Calculated properties

CaLaNi17 [R3m] / r²SCAN / Bader volume averaged over Ca sites 12.2 Å3 / Bader volume averaged over La sites 18.8 Å3 / Bader volume averaged over Ni sites 12.2 Å3
CeO6PtRa2 [Fm-3m] / r²SCAN / Bader volume averaged over Ra sites 25.1 Å3 / Bader volume averaged over Ce sites 14.9 Å3 / Bader volume averaged over Pt sites 12.3 Å3 / Bader volume averaged over O sites 12.8 Å3
C10H14Cl2MnN2O2 [P-1] / r2SCAN+rVV10 / Bader volume averaged over N sites 13.3 Å3 / Bader volume averaged over H sites 4.9 Å3 / Bader volume averaged over Mn sites 10.6 Å3 / Bader volume averaged over C sites 10.3 Å3 / Bader volume averaged over O sites 17.7 Å3 / Bader volume averaged over Cl sites 32.2 Å3
AlFeNiZr [F-43m] / r²SCAN / Bader volume averaged over Zr sites 13.1 Å3 / Bader volume averaged over Fe sites 17.0 Å3 / Bader volume averaged over Ni sites 17.1 Å3 / Bader volume averaged over Al sites 9.7 Å3
Mo3B [Cmcm] / r²SCAN / Bader volume averaged over Mo sites 14.3 Å3 / Bader volume averaged over B sites 9.6 Å3
NaScPuBr6 [P-31c] / r2SCAN+U / Bader volume averaged over Na sites 10.3 Å3 / Bader volume averaged over Sc sites 11.2 Å3 / Bader volume averaged over Pu sites 23.7 Å3 / Bader volume averaged over Br sites 40.4 Å3
Br6NpPbTl [P-31c] / r2SCAN+U / Bader volume averaged over Tl sites 34.9 Å3 / Bader volume averaged over Pb sites 25.6 Å3 / Bader volume averaged over Np sites 22.6 Å3 / Bader volume averaged over Br sites 43.6 Å3
Ba2GaZn2 [C2/m] / r²SCAN / Bader volume averaged over Ba sites 31.3 Å3 / Bader volume averaged over Zn sites 28.4 Å3 / Bader volume averaged over Ga sites 27.6 Å3
Cu2ZrSe2S [C2/m] / r²SCAN / Bader volume averaged over Cu sites 13.7 Å3 / Bader volume averaged over Zr sites 13.3 Å3 / Bader volume averaged over Se sites 29.0 Å3 / Bader volume averaged over S sites 26.2 Å3
C7H10FN3O3S [P-1] / r2SCAN+rVV10 / Bader volume averaged over C sites 9.5 Å3 / Bader volume averaged over H sites 4.2 Å3 / Bader volume averaged over O sites 16.7 Å3 / Bader volume averaged over N sites 16.7 Å3 / Bader volume averaged over S sites 5.1 Å3 / Bader volume averaged over F sites 17.0 Å3
Br9LiMn2Tl3 [P-3m1] / r2SCAN+U+rVV10 / Bader volume averaged over Li sites 3.6 Å3 / Bader volume averaged over Tl sites 32.3 Å3 / Bader volume averaged over Mn sites 11.0 Å3 / Bader volume averaged over Br sites 33.4 Å3
Cr2MnAl [Immm] / r²SCAN / Bader volume averaged over Cr sites 14.0 Å3 / Bader volume averaged over Mn sites 14.9 Å3 / Bader volume averaged over Al sites 12.8 Å3
YPd8Au2 [C2/m] / r²SCAN / Bader volume averaged over Y sites 12.8 Å3 / Bader volume averaged over Pd sites 16.3 Å3 / Bader volume averaged over Au sites 17.6 Å3
RaGdAgSe3 [Cmcm] / r2SCAN+rVV10 / Bader volume averaged over Ag sites 20.4 Å3 / Bader volume averaged over Ra sites 30.6 Å3 / Bader volume averaged over Gd sites 17.4 Å3 / Bader volume averaged over Se sites 33.0 Å3
Al3La3NiSn2 [P-62m] / r²SCAN / Bader volume averaged over La sites 23.7 Å3 / Bader volume averaged over Ni sites 21.5 Å3 / Bader volume averaged over Al sites 19.9 Å3 / Bader volume averaged over Sn sites 34.5 Å3
IrTe6V2 [C2/m] / r²SCAN / Bader volume averaged over Ir sites 20.6 Å3 / Bader volume averaged over V sites 11.8 Å3 / Bader volume averaged over Te sites 30.0 Å3